compound; space group; system; functional; remark; result
cubic BaZrO3; Pm-3m; Ca substituting for Ba, 1 in 7; r²SCAN; -; "lattice constant a 4.197 Å; relative variation of the volume per atom -0.658 %"
Ta2Bi4O11; P-1, No. 2; P_O (site 4 of 11), 1 in 22; r²SCAN; -; substitution energy 5.6 eV
Ir5Ta; Cmmm, No. 65; (010) face, 11.6 Å film; DFT-LDA; -; surface energy γ 3.6 J m⁻²
In7Mg2; P-31m, No. 162; (0001) face, 21.9 Å film; WC; doubtful: the k-mesh, or the interpolation on it, may be too coarse; work function Φ 4.1 eV
PdScP; Pnma, No. 62; (001) face, 3.7 Å film; MACE-MPA-0 (machine-learned potential); -; surface energy γ 1.6 J m⁻²
La2NBi; P4/nmm, No. 129; (100) face, 9.5 Å film; HSE; doubtful: this k-mesh is coarse for a metal; valence band maximum below the vacuum level 3.1 eV
TlSe-type In0.5Ga0.5Te; I4/mcm, No. 140; P_Te, 1 in 16; DFT-LDA; -; calculated highest occupied to lowest unoccupied eigenvalue gap 0.000 eV
ZrNi2Sn; Fm-3m; (110) surface, 4.4 Å film; DFT-LDA; -; work function Φ 4.1 eV